Formula	Space group	Case	Functional	Remark	Result
the reaction Hf(NH3)CpCl3* → HfCpCl3* + NH3* on Hf/N-terminated HfN(100)	-	-	RPBE//rev-vdW-DF2	this method puts whole depositions too far uphill; an adsorbate's ring lies on the surface, and has nearly left its metal	reaction energy (each species adsorbed separately) -0.22 eV
SiO2 on Si0.5Ge0.5(001) strained to Si	-	Si dangling bond (backed by two Si and one Ge, a centre of the Pb family) near the interface, 0.9 Å into the Si0.5Ge0.5 from interface 1, total charge -1, reaction: Si-H + H in a bond of the channel → bare Si + H2	r²SCAN + harmonic transition-state theory	one path at one site in one model; the bonds that change differ from those named; the products have a lower arrangement; only H's modes are counted; no tunnelling; the same calculation in HSE06 missed its lab check	kinetic isotope effect on the reverse rate, hydrogen over deuterium (at 125 °C) 3.2; kinetic isotope effect on the reverse rate, hydrogen over deuterium (at 400 °C) 2.5
polar orthorhombic (Pca21) ZrO2 with La on 6.25% of the cation sites and Nb on 6.25% of the cation sites	-	clamped to the polar phase's (001) plane at +2% biaxial strain, in its own lowest orientation, one quasi-random Zr28La2Nb2O64 cell	HSE06 on r²SCAN+rVV10 geometries	not checked against measurements	energy relative to the polar Pca21 film -10.6 meV per formula unit
HfB2	P6/mmm	Co migration by the vacancy mechanism, on Hf's site, paired with a vacancy of Hf	r2SCAN	-	Bader charge of Co (at the transition state) 0.32 e; magnetic moment of Co (at the transition state) 1.77 μB; relaxation volume (at the transition state) -0.2 Å³; shortest Co-B distance (at the transition state) 2.22 Å; shortest Co-Hf distance (at the transition state) 2.56 Å
clean TiN(100) surface	-	one impact of a neutral 25 eV Kr atom, normal incidence, impact line 1.08 Å from a top N atom and 1.12 Å from a Ti atom 0.2 Å below the top, slab at 0 K	r²SCAN molecular dynamics	one trajectory, not a mean	kinetic energy of the atoms that stay (at the run's end, after 289 fs) 5.14 eV; gain in potential energy (at the run's end, after 289 fs) 6.18 eV; energy carried off by the damping that stands for the surrounding solid (at the run's end, after 289 fs) 5.59 eV
wurtzite AlN	P63mc	Zn on Al's site next to a vacancy of N, net spin 1 μB at charge -1 and 0 μB at charge -2	HISS	such values missed their lab check	emission width at 0 K (hole capture at charge -2) 0.53 eV
gaseous Ni(CH3CH(CH3)O)Cp	-	-	ωB97X-D3(BJ)	-	dipole moment 1.35 D
gas-phase silylation Cu(hfac)(cod) + SiH4 → Cu(SiH3)(cod) + Hhfac	-	Hhfac: hexafluoroacetylacetone (enol), cod: 1,5-cyclooctadiene, hfac: hexafluoroacetylacetonate	PBE0-D3(BJ)//ωB97X-D3(BJ)	not checked against measurements; the saddle lies below the separated products	activation enthalpy at 298 K (from separated reactants, singlet path) 103.7 kJ/mol
reaction Rh(cod)(Cp)* → Rh(cod)* + (Cp)* on Rh(211) precovered with 11.2 H per nm²	-	1.78 nm² cell, cod: 1,5-cyclooctadiene	rev-vdW-DF2	this method missed its lab check on clean surfaces' barriers; an adsorbate's ring lies on the surface, and has nearly left its metal; the barrier may be too high, as the path starts above the reactants' lowest state	activation barrier from the adsorbed reactant 0.85 eV
reaction Ru(Me-amd)2(CO)2* → Ru(Me-amd)(CO)2* + Me-amd* on Al-terminated RuAl(100) precovered with 1.9 Me-amd per nm²	-	1.61 nm² cell, Me-amd: N,N'-dimethylacetamidinate	RPBE//rev-vdW-DF2	the clean surface was searched harder than the layer; DFT didn't follow the whole path; the clean surface's value is doubtful	energy of the transition state less that on the clean surface, both relative to the gas 1.13 eV
amorphous In-Zn oxide (In:Zn = 5:1)	-	In atom (with a share of the trapped electrons; neighbours O at 2.10, 2.19 and 2.26 Å; nearest metal In at 3.26 Å; 1.86 Å from the defect) at an O vacancy (charge 0; the missing O was bonded to 4 In; nearest metals In at 1.9 Å, In at 2.3 Å, In at 2.5 Å, In at 2.7 Å and Zn at 3.1 Å)	r2SCAN	such values missed their lab check, which had only other elements; a learned potential made the glass; it may ionize in a larger cell	quadrupole coupling C_Q of ¹¹⁵In -261 MHz; field-gradient asymmetry η 0.32
Cu	Fm-3m	cleavage through a sheet of Bi on Cu sites in the (111) plane, 6.03 Bi per nm² or 1 per 3 primitive cells of the plane, neutral cell, cut between atomic planes 2.06 Å apart	RPBE on rescaled r²SCAN geometries	not checked against measurements; the guests by themselves already part the crystal	change in the rigid work of separation per Bi atom (from the pure crystal's) -1.74 eV; peak traction (in rigid separation, estimated at r2SCAN's peak opening) 4.78 GPa; relative change in the peak traction (from the pure crystal's, estimated at r2SCAN's peak opening) -72.4 %
(10-14) facet of MnCl2	-	reaction Mn* + 2 Cl* + 2 NH3(g) → Mn vacancy + Mn(NH2)2(g) + 2 HCl(g) at a top Mn atom (originally bonded to 5 Cl), cell area 1.58 nm²	ωB97M-V//r²SCAN+rVV10	r2SCAN+rVV10 missed its lab check on which materials etch	overall reaction energy per atom removed 5.86 eV
Ge	-	carbon-vacancy complex, at the measured lattice, charge -3, spin 1/2, about Cs symmetry, nucleus: Ge with 4 Ge at 2.45 to 2.46 Å, 5.81 Å from the atom with the most spin	DD-PBE0 on HSE06 geometries	-	net spin on the atom (in its Voronoi cell) 0.011 electrons
β-Ga2O3	No. 12	lithium dopant on a gallium site complexed with a silicon dopant on a gallium site, defect charge -1, Ga_4c and Ga_6c sites, C1 point symmetry	HSE06 at r²SCAN's lattice	-	mean distance from Si to 4 O neighbours (for the defect's Si) 1.644 Å
vacancy-containing SrZrO3 perovskite (1 Zr-site and 2 O-site vacancies in 8 formula units)	-	most favorable arrangement found, P1 symmetry, no external stress	PBEsol	not checked against measurements; the perovskite cell is partly reconstructed	lowest zone-center optical phonon (37-atom cell, no LO-TO splitting) 58 cm-1; highest zone-center optical phonon (37-atom cell, no LO-TO splitting) 771 cm-1
α-cristobalite SiO2(101) with 4.9 single silanols per nm²	-	band of the antisymmetric C-H stretch of CH3 bonded to O (4 modes per cell) at the reacting site after the step O-Hf(OMe)3* + H2O → O-Hf(OH)(OMe)2* + MeOH (earlier: Hf(OMe)4 monomer binds at O-H and loses OMe as MeOH), 1.6 nm² cell	rev-vdW-DF2	not checked against measurements; the product may have lower forms	infrared intensity (per cell, field normal to the surface) 25 km/mol
MgO	Fm-3m	Zr on Mg's site, charge +1, spin 1/2, about D4h symmetry, nucleus: O with 6 Mg at 2.07 to 2.11 Å, 4.71 Å from the atom with the most spin, mean of 8 alike	DD-PBE0 on HSE06 geometries	-	isotropic ¹⁷O hyperfine coupling a -0.97 MHz; axial ¹⁷O hyperfine coupling b (A∥ = a + 2b) -0.20 MHz; quadrupole coupling eQVzz/h of ¹⁷O 0.16 MHz; net spin on the atom (in its Voronoi cell) 0.001 electrons
HfO2	No. 29	scandium dopant on a hafnium site, net charge +1, spin quantum number 1, approx. C1 local symmetry	HSE06	a lower, rearranged state exists; the electron may be partly the host's own	net spin on all the Hf atoms -0.06 electrons; net spin on all the O atoms 2.07 electrons; net spin on all the Sc atoms -0.02 electrons
gaseous Rh(Me-amd)2	-	name: bis(N,N'-dimethylacetamidinato)rhodium	G0W0@ωB97X-D3(BJ)//ωB97X-D3(BJ)	not checked against measurements	binding energy of occupied level 25 (counted from the highest, with levels of like energy grouped) 16.0 eV; binding energy of occupied level 26 (counted from the highest, with levels of like energy grouped) 16.1 eV; binding energy of occupied level 27 (counted from the highest, with levels of like energy grouped) 17.0 eV; binding energy of occupied level 28 (counted from the highest, with levels of like energy grouped) 20.8 eV; binding energy of occupied level 29 (counted from the highest, with levels of like energy grouped) 22.7 eV; binding energy of occupied level 30 (counted from the highest, with levels of like energy grouped) 23.5 eV
amorphous In-Ga-Zn oxide (In:Ga:Zn = 3:2:1)	-	Ga atom (bonded to 4 O; 3.58 Å from the defect) at an O vacancy holding one H (charge -1; as H on metal; the missing O was bonded to 2 In and 2 Ga; nearest metals Ga at 1.7 Å, Ga at 1.9 Å, In at 2.9 Å, In at 3.4 Å and In at 3.4 Å)	HSE06 on r²SCAN geometries	such values missed their lab check; a learned potential made the glass; it may ionize in a larger cell; metals trap two of the electrons, and in HSE06 such forms are almost never as stable as charge +1; includes a lasting rearrangement of the glass	quadrupole coupling C_Q of ⁷¹Ga 22.3 MHz
α-quartz GeO2	-	fluorine dopant on an oxygen site complexed with a fluorine dopant on an oxygen site, ground-state structure at each charge state q	HSE06	the pair may not be bound; its two charges lie on unlike sites or axes; not checked against measurements	transition level above valence band (+2/0) 3.14 eV
protolytic ligand substitution of MoI4(g) with CH3CH(CH3)OH(g) that produces Mo(CH3CH(CH3)O)I3(g) and releases HI(g)	-	-	ωB97X-D3(BJ)	-	reaction entropy at 298 K and 1 bar -9.2 J/(mol K); zero-point contribution to the reaction enthalpy -12.9 kJ/mol
amorphous In-Ga-Zn-O (In:Ga:Zn = 1:3:6)	-	O atom (bonded to 1 In, 1 Ga and 2 Zn at 1.86 to 2.18 Å), defect-free quenched configuration #7	r²SCAN with semicore states	such values missed their lab check; a learned potential made the glass	quadrupole coupling C_Q of ¹⁷O 2.69 MHz
reaction Ru(cymene)(tmm)* → Ru(cyclo[C(C(CH3)2)CHCHC(CH3)CHCH])(tmm)* + H* on Ru(0001) precovered with 7.5 NH per nm²	-	1.59 nm² cell, cymene: p-cymene, tmm: trimethylenemethane	harmonic transition-state theory on rev-vdW-DF2	this method missed its lab check on clean surfaces' barriers; the layer has a lower arrangement that the search missed; any barrier to entering the layer is left out; may be too fast, as any rise to the separated fragments isn't counted	log10 of the reaction probability per collision from the gas (300 °C, if the layer doesn't block it) -5.4
ordinary Si–O bond near the interface between the SiO2 film and the polar surfaces of GaN	-	1.4 Å into the amorphous SiO2 from interface 2, the N face, (000-1), of GaN against SiO2, total charge 0, reaction: Si-O + H2 → Si-H + H-O	HSE06	one path at one site in one model; the bonds that change differ from those named; may include a change elsewhere in the stack; not checked against measurements	forward barrier 3.02 eV; reverse barrier 1.44 eV; reaction energy (final less initial state) 1.57 eV
Al-doped antipolar orthorhombic Pbca HfO2 with 12.5% Al on the cation sites and 3.12% charge-compensating O vacancies on the O sites	-	epitaxial constraint: polar phase (001), biaxial strain -2%, orientation of lowest energy for this phase, 1 SQS, Hf28Al4O62	HSE06 on r²SCAN+rVV10 geometries	not checked against measurements; a more distorted form of the stress-free polar phase is lower	highest filled level relative to the polar Pca21 film's (aligned at the anions) 0.03 eV; lowest empty level relative to the polar Pca21 film's (aligned at the anions) 0.07 eV
dissociation of adsorbed SiCl4 into SiCl3* and Cl* on the Co/Si-terminated (100) surface of CoSi at an EtCp precoverage of 1.9 nm⁻²	-	A = 1.56 nm²	harmonic transition-state theory on optB88-vdW//rev-vdW-DF2	the same calculation in rev-vdW-DF2 missed its lab check on clean surfaces' barriers; DFT didn't follow the whole path; may be too fast, as any rise to the separated fragments isn't counted	log10 of the forward rate constant in s⁻¹ (200 °C) 8.1; log10 of the forward rate constant in s⁻¹ (300 °C) 8.9; log10 of the forward rate constant in s⁻¹ (400 °C) 9.4
gaseous Mo(PhEt)(CO)2	-	name: dicarbonyl(ethylbenzene)molybdenum	binary-encounter-Bethe (BEB) theory on G0W0 levels//ωB97X-D3(BJ)	not checked against measurements	peak total electron-impact ionization cross section 33.5 Å²; electron energy at the peak of the ionization cross section 74 eV
reaction Ir(CH2CHCH2)3(g) → Ir(s) + CH2CCH2(g) + 3 C2H2(g) + 5/2 H2(g)	-	-	ωB97M(2) with measured sublimation enthalpies	the same calculation in ωB97M-V missed its lab check	reaction enthalpy at 298 K 7.52 eV
4H-SiC	P63mc	Ca on C's site, 4H polytype, hexagonal (h) C site, charge +3, 1 unpaired electron, Ca relaxed off the site, no free-carrier scattering, averaged over directions	r²SCAN + T-matrix and Boltzmann transport	this method missed its lab check on dopants that give free carriers; the defect's scattering is probably a little low; leaves out scattering by the defect's spin or reorientation; may not be converged in the phonon mesh; rough, as its electronic state depends on the k-points	threshold defect concentration (lowering the lattice thermal conductivity at 300 K by 10%) 2.1e+18 cm⁻³; threshold defect concentration (lowering the lattice thermal conductivity at 300 K by 50%) 3.2e+19 cm⁻³
the product complex of the gas-phase protolysis AlHF2 + H2 → AlH2F + HF	-	singlet	PBE0-D3(BJ)//ωB97X-D3(BJ)	not checked against measurements	enthalpy at 298 K relative to the separated reactants 117.1 kJ/mol